Task: estimate the r2SCAN+rVV10 result for SbSe₂ [C2/m].
Answer: Se–Se nearest-neighbor distance 2.37 Å and minimum Sb–Se interatomic distance 2.60 Å

Q: What does r2SCAN give for Ba₇In₂Se₆F₈ [C2/m]?
A: The minimum In–Se interatomic distance is 2.53 Å and the minimum Ba–F interatomic distance is 2.55 Å.

Q: What does r2SCAN+rVV10 give for TlAlSe₂ [I4/mcm]?
A: The minimum Al–Se interatomic distance is 2.41 Å and the Tl–Tl nearest-neighbor distance is 3.17 Å.

Task: estimate the r2SCAN result for Gd₆BiO₁₂ [R3̄].
Answer: minimum Bi–O interatomic distance 2.11 Å and minimum Gd–O interatomic distance 2.25 Å

Task: estimate the r2SCAN+rVV10 result for Sr₃LaP₃ [P2₁3].
Answer: minimum La–P interatomic distance 2.92 Å and minimum Sr–P interatomic distance 3.02 Å

Task: estimate the r2SCAN+rVV10 result for Mg₂In₂Se₅ [P3̄m1].
Answer: minimum In–Se interatomic distance 2.50 Å and minimum Mg–Se interatomic distance 2.68 Å

Q: What does r2SCAN+rVV10 give for BiS [Cm]?
A: The minimum Bi–S interatomic distance is 2.63 Å.

Task: estimate the r2SCAN+rVV10 result for 4H-SnSe₂.
Answer: minimum Sn–Se interatomic distance 2.71 Å

Q: What does r2SCAN give for CrVO4-type InPO4 [Cmcm]?
A: The minimum P–O interatomic distance is 1.51 Å and the minimum In–O interatomic distance is 2.08 Å.

Q: What does r2SCAN give for La₂GeS₅ [P2₁/c]?
A: The minimum Ge–S interatomic distance is 2.19 Å and the minimum La–S interatomic distance is 2.85 Å.

Task: estimate the r2SCAN+U+rVV10 result for KMnBr3 [Pnma].
Answer: minimum Mn–Br interatomic distance 2.58 Å and minimum K–Br interatomic distance 3.33 Å

Task: estimate the r2SCAN result for BaPuO3 [Pnma].
Answer: minimum Pu–O interatomic distance 2.22 Å and minimum Ba–O interatomic distance 2.73 Å